monoclinic Pt$_{3}$Cu$_{8}$ (#12), cobalt at the platinum position (next to 11 Cu and 1 Pt), 1/9 substitution / r2SCAN meta-GGA / lattice constant a 8.179 Å / lattice constant b 3.703 Å / lattice constant c 9.441 Å / mean distance from the doped site to its 12 nearest neighbours 2.577 Å / change in volume per atom -0.816 %
β-CuSe / HSE06 hybrid DFT / density of states within about 0.4 eV of the Fermi level 0.296 states/eV per atom
TaMn, (110)-oriented film, thickness ≈ 13 Å, Ru substituted for the outermost Mn / rMS-RPBEl / work function 4.69 eV
tetragonal Mg$_{3}$MnO$_{4}$ (#139), (100) surface, 10.6-Å-thick slab / GGA-PBEsol (remark: not the ground state) / work function 2.00 eV
A15 Ta3Au (Pm-3n), Cu substituting for Ta, 1 in 24 / r2SCAN meta-GGA / density of states within about 0.4 eV of the Fermi level 0.921 states/eV per atom
Y2TeS (P63/mmc), (11-20) surface, 6.0 Å film / r2SCAN meta-GGA / work function 2.82 eV
tetragonal YCoAl$_{5}$ (#123) / r2SCAN meta-GGA / density of states within about 0.4 eV of the Fermi level 0.287 states/eV per atom
orthorhombic Ta$_{3}$W$_{13}$ (#38), neutral tantalum monovacancy (next to 1 Ta and 7 W), Ta-rich case, periodic cell with 32 atoms / r2SCAN+SOC (remark: doubtful: it includes the strain energy of another functional's geometry) / formation energy 4.81 eV
monoclinic Y$_{2}$Hf$_{2}$N$_{3}$ (#12), (001) surface, 16.4-Å-thick slab / r2SCAN+SOC / work function 3.75 eV
Nb2CSSe (P3m1), sheet, 2 layers / rVV10 / density of states within about 0.2 eV of the Fermi level 0.245 states/eV per atom
M-type GdTaO4 (C2/c), Re substituting for Ta, 25% Re / HSE06 hybrid DFT / theoretical gap between filled and empty levels 2.344 eV / net spin moment of the cell 30 μB / largest spin moment on one atom 6.955 μB
rhombohedral TlSbO$_{3}$ (#148), neutral antimony interstitial, supercell of 30 atoms / r2SCAN meta-GGA / theoretical widest gap near the Fermi level 1.868 eV / theoretical gap between filled and empty levels 0.000 eV
ScCoTiSi2 (C2/m), neutral Si vacancy (3-fold site), 30-atom cell, from the pure elements / r2SCAN meta-GGA / formation energy 3.54 eV
CaMg4Rh (Pmma) / r2SCAN meta-GGA / density of states within about 0.4 eV of the Fermi level 0.506 states/eV per atom
tetragonal NiAl$_{2}$ (#139) / DFT-LDA / density of states within about 0.4 eV of the Fermi level 0.387 states/eV per atom
hexagonal Hf$_{4}$SeS (#187), titanium at the hafnium position (3-fold site), 1/16 substitution / HSEsol / density of states within about 0.4 eV of the Fermi level 0.371 states/eV per atom